When a zirconium–silicon defect pair (Zr_Hf–Si_Hf) in ferroelectric orthorhombic HfO₂ (charge -1, spin 1/2, about C1 symmetry, nucleus: Zr with 7 O at 2.06 to 2.26 Å, part of the defect, 3.26 Å from the atom with the most spin) is calculated with DD-PBE0 on HSE06 geometries (remark: the electron may be partly the host's own; the isotropic part lacks core polarization), the anisotropic component (A∥ − A_iso)/2 of the ⁹¹Zr hyperfine tensor is 0.14 MHz.

When technetium at the zirconium position (Tc_Zr) in monoclinic ZrO₂ (space group P2₁/c) (charge -3, spin 1, about C1 symmetry, nucleus: Zr with 7 O at 2.13 to 2.30 Å and 1 Tc at 2.71 Å, 2.71 Å from the atom with the most spin) is calculated with r2SCAN on HSE06 geometries (remark: hardly checked against measurements for such a metal; this charge is never the stable one; the ground state is unsure; the isotropic part lacks core polarization; in a test radical the isotropic part was over 25% off the all-electron value), the anisotropic component (A∥ − A_iso)/2 of the ⁹¹Zr hyperfine tensor is 1.43 MHz.

When a zirconium–zirconium defect pair (Zr_Si–Zr_Si) in α-quartz SiO₂ (charge -1, spin 1/2, about C1 symmetry, nucleus: Zr with 4 O at 1.93 to 1.97 Å, part of the defect, 3.06 Å from the atom with the most spin) is calculated with PBEsol on HSE06 geometries (remark: hardly checked against measurements for such a metal; a lower, rearranged state exists; the orbital term is left out, and may be large; the isotropic part lacks core polarization), the anisotropic component (A∥ − A_iso)/2 of the ⁹¹Zr hyperfine tensor is -14.8 MHz.

We ran HSE06 on Co on Hf's site in HfZrO4 (space group Pc) (polar orthorhombic phase, Hf and Zr in alternate (001) planes, charge +1, spin 1, about C1 symmetry, nucleus: Zr with 7 O at 2.08 to 2.29 Å, 3.63 Å from the atom with the most spin) (remark: hardly checked against measurements for such a metal; a lower, rearranged state exists; the ground state is unsure; the isotropic part lacks core polarization) and found that its anisotropic component (A∥ − A_iso)/2 of the ⁹¹Zr hyperfine tensor is -0.58 MHz.